DFT results

formula, case, functional, remark, result
Si(100)-(2×1) with H-Si-Si-H surface dimers (one H per dimer atom), "dicarbonyl(methylcyclopentadienyl)(nitrosyl)molybdenum adsorbed, in-plane cell area 1.18 nm², pressure of the gas 10 Pa", transition-state theory on r2SCAN+rVV10, not checked against measurements, "log10 of the equilibrium fractional coverage by the intact molecule at 250 °C, ignoring reactions -9.1"
amorphous TiO2 film surface with an areal OH density of 4.1/nm², "bis(cyclopentadienyl)dimethylhafnium adsorbed, in-plane cell area 1.46 nm², pressure of the gas 10 Pa", transition-state theory on HSE06-D3(BJ)//r2SCAN+rVV10, not checked against measurements; one patch of a glass that a learned potential made, "log10 of the equilibrium fractional coverage by the intact molecule at 250 °C, ignoring reactions -2.0"
bare ruthenium(0001), "tetrakis(dimethylamido)hafnium adsorbed on a full inhibitor layer of 3-hexyne (bound by hexyne → C6H9* + ½ H2; 3.2 per nm²), in-plane cell area 1.57 nm², pressure of the gas 10 Pa", transition-state theory on optB88-vdW//r2SCAN+rVV10, not checked against measurements; with estimated vibrations, "log10 of the equilibrium fractional coverage by the intact molecule at 250 °C, ignoring reactions -5.8"
amorphous Si3N4 with 4.3 NH2 and 4.3 NH per nm², "Mo(CO)6 adsorbed on a full inhibitor layer of butylamine (bound by BuNH2 → C4H11N*; 1.7 per nm²), less one molecule per cell,, 1.16 nm² cell, gas at 10 Pa", transition-state theory on ωB97M-V//r2SCAN+rVV10, not checked against measurements; one patch of a glass that a learned potential made; the slab has a lower form; with estimated vibrations, "log10 of the equilibrium fractional coverage by the intact molecule at 250 °C, ignoring reactions -6.9"
bare molybdenum(110), "MoO2Cl2 adsorbed on a full inhibitor layer of phenol (bound by phenol → C6H5O* + ½ H2; 2.6 per nm²), in-plane cell area 1.54 nm², pressure of the gas 10 Pa", transition-state theory on rev-vdW-DF2//r2SCAN+rVV10, not checked against measurements; with estimated vibrations, "log10 of the equilibrium fractional coverage by the intact molecule at 400 °C, ignoring reactions -10.2"
"methylated amorphous SiO2 (a model of SiOCH), with 2.8 Si-CH3 and 1.4 OH per nm², carrying the product of O-H* + Mo(NtBu)2(NMe2)2 → O-Mo(NtBu)2(NMe2)* + HNMe2", "H2 adsorbed, in-plane cell area 1.45 nm², pressure of the gas 10 Pa", transition-state theory on ωB97M-V//r2SCAN+rVV10, not checked against measurements; one patch of a glass that a learned potential made; the reference surface relaxed to a lower form; the slab may have a lower form, "log10 of the equilibrium fractional coverage by the intact molecule at 250 °C, ignoring reactions -7.8"
amorphous Al2O3 film surface with an areal OH density of 7.2/nm², "bis(cyclopentadienyl)dihydridomolybdenum adsorbed on a full inhibitor layer of acetylacetone (enol) (bound by Hacac + OH* → C5H7O2* + H2O; 3.6 per nm²), in-plane cell area 1.11 nm², pressure of the gas 10 Pa", transition-state theory on optB88-vdW//r2SCAN+rVV10, not checked against measurements; one patch of a glass that a learned potential made; the slab has a lower form; with estimated vibrations, "log10 of the equilibrium fractional coverage by the intact molecule at 250 °C, ignoring reactions -6.2"
bare W(110), "methoxo(methyl)bis(methylcyclopentadienyl)hafnium adsorbed on a full inhibitor layer of butanal (bound by butanal → C4H7O* + ½ H2; 4.0 per nm²), less one molecule per cell,, 1.48 nm² cell, gas at 10 Pa", transition-state theory on r2SCAN+rVV10, not checked against measurements; with estimated vibrations, "log10 of the equilibrium fractional coverage by the intact molecule at 250 °C, ignoring reactions -5.0"